Calculated properties

rev-vdW-DF2 run on Ir(CH2CHCH2)3 on H-precovered Ir(211) (5.5 H/nm²), 1.82 nm² cell finished: Bader net charge Q_ads = -0.16 e, change in surface work function after adsorption = -1.10 eV, largest harmonic frequency of the adsorbed species = 3102 cm-1
PBE0-D3(BJ)/SMD//B3LYP-D4 run on cleavage of the Sn–O bond by HF in water for the Sn(OH)3-OSn(OH)3 cluster model of SnO2, 4 further explicit waters, etchant at 1 mol/L, a path on which the metal first binds the new group (remark: this method missed its lab check; includes the metal's uptake of water; the metal may hold too few waters; forms with a further bridge, which can be much lower, were left out) finished: G(product complex) − G(separated reactants) at 25 °C = -89.9 kJ mol⁻¹
HSE run on zinc-blende gallium phosphide [F-43m, no. 216], technetium on the gallium site, charge -1, spin 1/2, about C3v symmetry, nucleus: P with 1 Tc at 2.33 Å and 3 Ga at 2.34 Å, 2.33 Å from the atom with the most spin (remark: the isotropic part lacks core polarization) finished: ³¹P principal hyperfine coupling constant (smallest in magnitude) = 27.4 MHz, ³¹P A-tensor principal component of second-largest magnitude = 27.4 MHz, largest-magnitude principal value of the ³¹P hyperfine tensor = 66.2 MHz
HSE06 on r2SCAN geometries run on AlSb:Mg (F-43m, [Mg] = 1.1×10²¹ cm⁻³, 6.25% of the Al sublattice), periodic array of neutral dopants, at the undoped r2SCAN+rVV10 lattice, no spin-orbit coupling (remark: not checked against measurements) finished: distance of EF below the VB edge (undoped host, equal number of holes, jellium countercharge) = 0.280 eV
PBEsol ΔSCF on r2SCAN+rVV10 geometries run on hydroxylated monoclinic HfO2(-111), with 2.3 terminal OH and 2.3 bridging OH per nm², C atom (in C6H17HfN3; bonded to 3 H and N; one of 5 alike) of the adsorbed product of the step O-Hf(NMe2)3* + O → O-Hf(NMe2)2(NMeCH2)* + OH (earlier: Hf(NMe2)4 binds at O-H and loses NMe2 as HNMe2), coverage 0.76 per nm² (remark: its lab check passed, but had no case like this; the product may have lower forms) finished: EB(C 1s) (adsorbate-free surface E_vac = 0, calibrated to one experimental line) = 290.60 eV
HSE run on alpha-alumina [R-3c, no. 167], carbon on the oxygen site adjacent to nitrogen on the oxygen site, in its lowest form at each charge (remark: not checked against measurements) finished: (0/−) thermodynamic transition level above the valence band edge = 4.23 eV, pressure dependence of the (0/-1) level above EV, d(ET − EV)/dP = 6 meV/GPa, pressure coefficient of the depth of the (0/-1) charge transition level below the conduction band edge = 45 meV/GPa
HSE06-D3(BJ)//r2SCAN+rVV10 run on (2×1)-reconstructed Si0.5Ge0.5(100) surface with each dimer atom terminated by one hydrogen atom, etch step (*Si)2(*SiH)Ge(OH) + H2O(g) + H2O(g) → (*Si)2Ge(OH)2 + *SiH2 + H2O(g) (H2O breaking the Ge-Si dimer bond, with a second H2O as the proton's relay), at the Ge that starts bonded to O at 1.81, Si at 2.40, Si at 2.41 and Si at 2.46 Å, whose 2.46 Å bond breaks, 1.22 nm² cell (remark: its k-points omit Γ, so the gap may be too wide; one random arrangement of the alloy) finished: calculated pre-reaction bandgap of the thin slab with surface states = 2.05 eV, pre-reaction highest occupied energy level of the slab with respect to vacuum = -5.34 eV, E_LUMO (slab, before reaction, vs. vacuum) = -3.29 eV, calculated thin-slab band gap including surface states after the reaction step and removal of any gaseous product = 2.09 eV, highest occupied orbital energy ε_HOMO of the slab relative to E_vac (post-step, any volatile product removed) = -5.14 eV, vacuum-aligned lowest unoccupied level of the product slab, free of gaseous products = -3.05 eV
PBEsol on HSE06 geometries run on wurtzite GaN [P63mc], F on N's site next to In on Ga's site, charge +1, spin 1/2, about Cs symmetry, nucleus: In with 3 N at 2.12 Å, part of the defect and with the most spin (remark: this charge is never the stable one) finished: CQ(¹¹⁵In) = 269 MHz, net spin within the atom's Voronoi cell = 0.272 electrons
r²SCAN run on amorphous In-Ga-Zn oxide (In:Ga:Zn = 5:1:3), O atom (bonded to 3 In and 1 Zn; to 4 In and 1 Zn without the defect; 3.01 Å from the defect) at an O vacancy (charge 0; the missing O was bonded to 2 In and 2 Zn; nearest metals Zn at 1.5 Å, In at 1.9 Å, In at 2.0 Å, Zn at 2.9 Å and Zn at 3.5 Å) (remark: not checked against measurements; a learned potential made the glass; the structure isn't a minimum in HSE06; with the core hole its sign may differ) finished: initial-state O 1s core-level binding energy shift relative to the O average in the defect-free film = -0.14 eV, initial-state ΔBE(O 1s) vs. the same atom without the defect = 0.06 eV
optB86b-vdW run on monolayer PtSSe on monolayer ZrS2, S-Pt-Se from the bottom, in AbC CbA stacking, sites lettered from the bottom, anions in capitals, strained to a common lattice (remark: not checked against measurements) finished: Δφ (electrostatic potential in vacuum, above minus below) = 884.0 mV
r²SCAN run on polar orthorhombic (Pca21) HfO2 with Y on 6.25% of the cation sites and compensating vacancies on 1.56% of the O sites, (001) film at 0% biaxial strain, one quasi-random Hf30Y2O63 cell, lowest unconstrained path found for polarization reversal in 32 formula units (remark: not checked against measurements; the path passes a structure below both polar states) finished: switching barrier Eb = 33.6 meV per formula unit
r2SCAN+rVV10//rev-vdW-DF2 run on Mo(acac)3(ads) → Mo(CH3C(O)CC(CH3)O)(acac)2(ads) + H(ads) on O-precovered Mo(110) (9.1 O/nm²), 1.75 nm² cell, acac: acetylacetonate (remark: the same calculation in rev-vdW-DF2 missed its lab check on clean surfaces' barriers; the barrier may be too high, as the path starts above the reactants' lowest state) finished: barrier height from the adsorbed reactant to the transition state = 0.97 eV, transition-state energy relative to the gas-phase reactant = -3.76 eV, change in apparent activation energy relative to the clean surface, both measured from the gas phase = 2.65 eV
HSE06 ΔSCF run on La-doped HfO2/SiO2 on Si(001), Si atom (bonded to 3 O at 1.56 to 1.66 Å and 1 F at 1.66 Å; bonded to the added F; 0.6 Å into the amorphous HfO2 from the SiO2/HfO2 interface nearest the channel's upper face) at an O vacancy with added F (charge +1; at the SiO2/HfO2 interface nearest the channel's upper face) in a stack (remark: atoms' shifts narrowly missed their lab check; one small model of the interface; the frozen core made Si's shifts 12% too large in test molecules; includes this model's interface dipole) finished: Si 2p XPS chemical shift from the mean binding energy inside the defect-free silicon = 4.35 eV
DD-r2SCAN run on zincite (zinc oxide), phosphorus on the oxygen site, net spin 1 μB at charge +6 and 0 μB at charge +5 (remark: it has rearranged away from the named sites; the same atoms are lower as another defect; an unsure charge correction; such values missed their lab check) finished: vertical photoluminescence energy for electron capture at charge +6 = 1.70 eV, E_opt (vertical), hole photoionization to the valence band from charge +6 = 1.65 eV
HSE06 on r2SCAN geometries run on amorphous In-Ga-O with In:Ga = 1:5, O atom (bonded to 1 In and 2 Ga; 1.81 Å from the defect) at an O vacancy holding two H (charge +2; as one H on metal and a hydroxyl; the missing O was bonded to 1 In and 2 Ga; nearest metals Ga at 1.8 Å, Ga at 1.9 Å, In at 2.3 Å, Ga at 3.1 Å and Ga at 3.3 Å) (remark: such values missed their lab check; a learned potential made the glass) finished: ¹⁷O quadrupolar coupling constant C_Q = -4.86 MHz
rev-vdW-DF2//r2SCAN+rVV10 run on clean InSb(110) surface, reaction Si2H6(g) → SiH3* + SiH3* (dissociative adsorption; SiH3 goes to the In atom and SiH3 to the Sb atom) at two bonded surface atoms (bare In and bare Sb), 1.80 nm² cell (remark: r2SCAN+rVV10 missed its lab check on barriers) finished: activation energy from the adsorbed state = 1.58 eV, apparent activation energy (TS relative to the separated reactants) = 1.13 eV, activation energy for the back reaction = 1.68 eV, overall energy barrier (largest rise from any state to a later one) = 1.58 eV
RPBE//rev-vdW-DF2 run on SiH2Cl on Cp-covered CoSi(100) (mixed Co/Si termination, initially 1.9 Cp ligands per nm²), 1.56 nm² cell (remark: the same calculation in rev-vdW-DF2 missed its lab check on clean surfaces; the clean surface's cell may differ in width) finished: E_ads − E_ads(clean surface), positive if weaker = -0.04 eV
rev-vdW-DF2 run on gaseous Cu2(C10H21N2)2 (C10H21N2 has SMILES CCC(C)N=C(C)[N-]C(C)CC), from the crystal with space group C2/c, 2 formula units per primitive cell, an ordered model of a disordered crystal finished: lowest harmonic wavenumber = 2 cm-1
r²SCAN run on amorphous Ga-Zn-O with Ga:Zn = 1:1, Zn atom (bonded to 4 O at 1.90 to 2.21 Å), defect-free, quenched sample 5 (remark: such values missed their lab check; a learned potential made the glass) finished: ⁶⁷Zn C_Q = -22.7 MHz, EFG asymmetry parameter η = 0.88
GGA-PBEsol run on (10-10) face of beta-Si3N4 carrying 4.5 NH2 sites and 4.5 NH sites per nm², band of the Si-N stretch of NH2 bonded to Si (2 modes per cell) at the reacting site after the step N-H* + HfCl4 → N-HfCl3* + HCl, 1.3 nm² cell (remark: not checked against measurements; the product may have lower forms) finished: infrared intensity I⊥ (per cell, field perpendicular to the surface plane) = 8.8 km/mol
r²SCAN run on Ni3Sn4 [C2/m, no. 12], Ni3Sn4-type structure, axes b < c < a, β = 105°, in tension along [100], other stresses relaxed finished: transverse strain ε⊥ orthogonal to [010] and the load under an applied tensile strain of 13.1% = -0.2 %, transverse strain ε⊥ orthogonal to [010] and the load under an applied tensile strain of 13.8% = 0.2 %, transverse strain ε⊥ orthogonal to [010] and the load under an applied tensile strain of 14.1% = 0.9 %, transverse strain ε⊥ orthogonal to [010] and the load under an applied tensile strain of 14.4% = 4.3 %, transverse strain ε⊥ orthogonal to [010] and the load under an applied tensile strain of 15% = 5.2 %
r2SCAN + T-matrix and Boltzmann transport run on rutile tin dioxide [P42/mnm, no. 136], beryllium on the tin site, charge -2, Be relaxed off the site, no free-carrier scattering, 1e20 defects/cm³, averaged over directions (remark: this method missed its lab check on dopants that give free carriers; the defect's scattering is probably a little low) finished: lattice thermal conductivity at 300 K with a boundary scattering length of 20 nm = 8.94 W/m·K, lattice thermal conductivity at 300 K with a boundary scattering length of 100 nm = 14.4 W/m·K, lattice thermal conductivity at 300 K with a boundary scattering length of 1000 nm = 21.1 W/m·K
optB86b-vdW run on bilayer of GaSe-type GaInSe2 (Se-In-Ga-Se from the bottom) on SnSe2 in AbC AccA stacking, sites lettered from the bottom, anions in capitals, strained to a common lattice (remark: not checked against measurements; sensitive to the choice of valence shells) finished: vdW gap d_vdW (atomic plane to atomic plane) = 3.038 Å
r²SCAN run on an N vacancy with added O near the interface of SiO2 on GaN(1-100), 0.5 Å into the GaN from interface 1 (remark: one site in one model; the same calculation in HSE06 missed its lab check) finished: (+1/-1) charge transition level above the VBM of GaN = 2.35 eV
PBE0-D3(BJ) on r2SCAN+rVV10 geometries run on non-crystalline SiOCN with 11 atom % H (represented by Si40O40N18C10H14), reaction Si-O + CH3OH → Si-OCH3 + H-O of one molecule with one Si-O bond, at one 1.68 Å bond picked for a low product, with the attacked Si bonded to 2 O, 1 N and 1 C, and the leaving O to 2 Si at an angle of 153° to the bond (remark: the same calculation in r2SCAN+rVV10 missed its lab check on reaction energies; the glass is a bond-switching model) finished: energy of reaction from the separated gas molecule and glass, negative when energetically favored = -0.98 eV
r2SCAN on HSE06 geometries run on disilicon dinitride oxide [Cmc21, no. 36], carbon on the nitrogen site adjacent to carbon on the nitrogen site, charge -1, spin 1/2, about C1 symmetry, nucleus: Si with 1 O at 1.63 Å, 2 N at 1.73 to 1.74 Å and 1 C at 1.78 Å, 1.78 Å from the atom with the most spin (remark: the isotropic part lacks core polarization) finished: isotropic hyperfine constant a(²⁹Si) = 28.8 MHz, silicon-29 dipolar hyperfine coupling constant (A∥ − A_iso)/2 = -1.41 MHz
HSE06 (partly with r2SCAN force constants) + T-matrix and Boltzmann transport run on ZnInGaO4 [R3m], V on Zn's site, ordered model, charge +1, 2 unpaired electrons, no free-carrier scattering, 1e20 defects/cm³, averaged over directions (remark: the same calculation in r2SCAN missed its lab check on dopants that give free carriers; the defect's scattering is probably a little low; leaves out scattering by the defect's spin or reorientation; the real, disordered material conducts heat much less well) finished: κ_lat at 300 K with the defect modeled as a pure force-constant perturbation = 23.7 W/m·K
r2SCAN+rVV10//rev-vdW-DF2 run on sublimation Al2(CH2SiMe3)4(OSiMe3)2(s) → Al2(CH2SiMe3)4(OSiMe3)2(g) (CH2SiMe3 has SMILES C[Si](C)(C)[CH2-]), molecular crystal, space group P-1, 2 formula units per primitive cell, hypothetical packing copied from the In analogue (remark: the same calculation in rev-vdW-DF2 missed its lab check on differences between like compounds) finished: magnitude of the static lattice energy (vibrations neglected) = 155.7 kJ mol⁻¹, heat of sublimation at 298 K (approximated as static energy − 2RT) = 150.8 kJ mol⁻¹
rev-vdW-DF2//r2SCAN+rVV10 run on GaF3(01-12) (6-fold coordinated site), reaction Ga* + 3 F* + 3 Zn(C2H5)2(g) → Ga vacancy + Ga(C2H5)3(g) + 3 ZnF(C2H5)(g) at a top Ga atom (originally bonded to 6 F), 2.01 nm² cell (remark: r2SCAN+rVV10 missed its lab check on which materials etch) finished: overall reaction energy, normalised to the number of atoms removed = 2.81 eV
HSE run on amorphous Al2O3/amorphous SiO2 heterostructure, O atom (bonded to 1 H at 0.97 Å and 2 Si at 1.71 to 1.76 Å; bonded to the added H; 2.3 Å into the amorphous SiO2 from the interface) at interstitial H (charge +1; 3.3 Å into the amorphous SiO2 from the interface) in a stack (remark: one small model of the interface) finished: IAO atomic charge of oxygen in the electronic ground state = -0.75 e
RPBE ΔSCF on r2SCAN+rVV10 geometries run on bare NiSi(010), in the setting Pnma, whose b is the shortest axis, C atom (bonded to 3 H and C; 2.9 Å above the adsorbate-free surface's top heavy atom; one of 2 alike) of intact adsorbed SiH2(NEt2)2, coverage 0.44 per nm² (remark: its lab check passed, but had no case like this; the thin slab distorts; the surface is metastable, as it has a lower form) finished: binding energy of the C 1s photoemission line (zero at the Fermi level, calibrated using one measured line) = 284.98 eV
RPBE ΔSCF on r2SCAN+rVV10 geometries run on Ru(0001), with a quarter layer of O in hcp hollows (2×2), surface Ru atom (bonded to 9 Ru, and to Br and Ti of the adsorbate; 1.2 Å below the adsorbate-free surface's top heavy atom) beside intact adsorbed TiBr4, coverage 0.99 per nm² (remark: its lab check passed, but had no case like this; partly dissociated, with a bond stretched by over 18%; at best metastable, as a reacted form is lower; a bond of the surface opens) finished: binding energy of the Ru 3d5/2 photoemission line (zero at the Fermi level, calibrated using one measured line) = 279.78 eV, Ru 3d5/2 BE shift from the substrate signal = -0.21 eV